Simulation summary

| crystal | space group | case | functional | remark | result |
|---|---|---|---|---|---|
| gas-phase dissociative ionization e⁻ + ZnMeF → ZnMe⁺ + F + 2 e⁻ | - | - | B2GP-PLYP-D3(BJ)//ωB97X-D3(BJ) | not checked against measurements | thermochemical threshold energy at 0 K 12.73 eV |
| gas-phase dissociative ionization e⁻ + GaMe2(NHtBu) → GaMe(NHtBu)⁺ + CH3 + 2 e⁻ | - | - | PBE0-D3(BJ)//ωB97X-D3(BJ) | not checked against measurements | thermochemical threshold energy at 0 K 8.96 eV |
| Al(CH3)2I* → Al(CH3)2* + I* on Mo(111) | - | - | harmonic transition-state theory on RPBE//rev-vdW-DF2 | - | log10 of the forward rate constant in s⁻¹ (200 °C) 11.5; log10 of the forward rate constant in s⁻¹ (300 °C) 11.6; log10 of the forward rate constant in s⁻¹ (400 °C) 11.7; log10 of the backward rate constant in s⁻¹ (300 °C, per site at unit coverages) 7.6; log10 of the reaction probability per collision from the gas (300 °C) 0.0 |
| Si–O bond cleavage by aqueous F⁻ in the low-k organosilicate cluster model Si(OSiH3)2(CH3)-OSiH3 | - | explicit solvation by 3 further H2O, 1 mol dm⁻³ etchant, by an associative mechanism | PBE0-D3(BJ)/SMD//B3LYP-D4 | this method missed its lab check | Gibbs energy barrier at 25 °C (largest rise from the reactants or any minimum reached first) 86.2 kJ/mol; log10 of the Eyring rate per bond in s⁻¹ (25 °C, 1 mol/L of etchant) -2.3 |
| clean ruthenium (0001) surface | - | reaction TiCl4 → TiCl4* (between the inhibitors) at a full inhibitor layer of butanethiol (bound by BuSH → C4H9S* + ½ H2; 5.7 per nm²), less one molecule per cell,, slab cell with a surface area of 1.57 nm² | optB88-vdW//r²SCAN+rVV10 | not checked against measurements; the inhibitors move aside, over an unknown barrier; the top may be a constrained point on the way into the layer | transition-state energy (relative to the separated reactants) -0.36 eV |
| alpha-Al2O3 | R-3c | V_O, N↑ − N↓ equivalent to 1 μB at q = -1 and 0 μB at q = -2 | r2SCAN | one charge is never the lowest (negative U); one charge would lose its carrier to a band; such barriers missed their lab check, and real ones can be far lower | classical capture barrier from the configuration-coordinate curves (electron capture at charge -1) 0.36 eV |
| Si | - | vacancy-assisted diffusion of substitutional Te on Si sites, path: the lowest for long-range travel, charge 0 | PBEsol | a change of spin could lower the barrier; the same calculation in r2SCAN missed its lab check | lowest principal value of the saddle's elastic dipole less the ground state's orientation average (positive if it expands the crystal) -9.9 eV; middle principal value of the saddle's elastic dipole less the ground state's orientation average (positive if it expands the crystal) -4.9 eV; highest principal value of the saddle's elastic dipole less the ground state's orientation average (positive if it expands the crystal) 0.8 eV |
| ordered Sc0.125Al0.875N | Cm | Cr_Al, atomically ordered alloy, substitution at the 2a Wyckoff site, 4 neighbouring N atoms, average site–N distance 1.91 Å | DD-RSH-CAM | - | distance from the Cr atom to its nearest neighbour, N (charge +2) 1.76 Å; displacement of the Cr atom from the lattice site (charge +2) 0.01 Å; distance from the Cr atom to its nearest neighbour, N (charge +1) 1.83 Å; displacement of the Cr atom from the lattice site (charge +1) 0.04 Å; distance from the Cr atom to its nearest neighbour, N (charge 0) 1.94 Å; displacement of the Cr atom from the lattice site (charge 0) 0.11 Å |
| individual iridium atom on otherwise adsorbate-free W2N(001) with a tetragonal β-Mo2N-type lattice | - | - | transition-state theory on RPBE with rev-vdW-DF2's prefactor | the same calculation in r2SCAN+rVV10 missed its lab check on barriers; the adatom is metastable, as it's lower once it enters or rearranges the surface; the surface is metastable, as it has a lower form | rate per path of hopping in the easiest direction (25 °C) 4.9e-14 s⁻¹; rate per path of hopping in the easiest direction (100 °C) 6.3e-09 s⁻¹; rate per path of hopping in the easiest direction (250 °C) 0.0042 s⁻¹; rate per path of hopping in the easiest direction (400 °C) 7.1 s⁻¹ |
| β-Si3N4(0001) with 6.0 NH2 and 6.0 NH per nm² | - | I atom (bonded to Hf; accepting 2 H bonds from N; one of 4 alike) of intact adsorbed HfI4, coverage 0.67 per nm² | r²SCAN on r²SCAN+rVV10 geometries | - | Bader charge of I (ground state) -0.54 e; Bader charge of I (with the core hole, counting its charge) 0.09 e; adsorbate's gain of Bader electrons with the core hole (which overstates the charge transfer) 0.13; range of the initial-state I 3d5/2 shifts over the like atoms (highest less lowest) 0.22 eV |
| amorphous In-Ga-Zn-O (In:Ga:Zn = 3:1:2) | - | Zn atom (bonded to 4 O; 3.33 Å from the defect) at an O vacancy (charge +2; the missing O was bonded to 2 In and 1 Zn; nearest metals Zn at 2.0 Å, In at 2.3 Å, In at 2.6 Å, Ga at 3.2 Å and Zn at 3.3 Å) | r2SCAN | not checked against measurements; a learned potential made the glass; without the cell's charged background, about 0.2 eV higher per unit of positive charge; with the core hole its sign may differ | initial-state Zn 1s binding-energy shift (relative to its element's mean in the defect-free film) 0.42 eV; initial-state Zn 1s binding-energy shift (relative to the same atom without the defect) 0.54 eV |
| zinc-blende Ge0.5Si0.5 | F-43m | C_Si | r²SCAN with HSE06 band edges | - | only stable charge 0.00 e |
| an isolated pair of neutral Li and Se atoms | - | lowest electronic state found, relative to the separate atoms | scalar-relativistic PBE0 | not checked against measurements | interaction energy (0.1 Å apart) 7175.9 eV; interaction energy (0.125 Å apart) 4988.3 eV; interaction energy (0.15 Å apart) 3616.4 eV; interaction energy (0.2 Å apart) 2060.3 eV; interaction energy (0.25 Å apart) 1278.4 eV; interaction energy (0.3 Å apart) 852.9 eV |
| reactant complex of the gas-phase reaction Hf(CH3O)(MeCp)2(CH3) + SiH3NHSiH3 → Hf(N(SiH3)2)(CH3O)(MeCp)(CH3) + MeCpH | - | singlet; second reactant: a molecular model of an imide bridge; surface modeled: silicon nitride; MeCpH: 1-methylcyclopentadiene | PW6B95-D3(BJ)//ωB97X-D3(BJ) | not checked against measurements | enthalpy at 298 K relative to the separated reactants -32.8 kJ/mol |
| Br⁻ formation from gaseous CrOBr2 by electron-induced ion-pair dissociation, leaving CrOBr⁺ | - | - | B2GP-PLYP-D3(BJ)//ωB97X-D3(BJ) | not checked against measurements; spin-contaminated; a ground state's spin is unsure | thermochemical threshold energy at 0 K 9.21 eV |
| hexafluoroacetylacetone (enol) adsorbed on bare monoclinic HfO2(-111) | - | coverage 0.76 per nm², reacted: split into C5HO2F6 (on Hf) and H (on O), 1 O-H bond opened | ωB97M-V//r²SCAN+rVV10 | not checked against measurements; other products may be lower | reactive adsorption energy from the gas (negative if exothermic) -3.09 eV |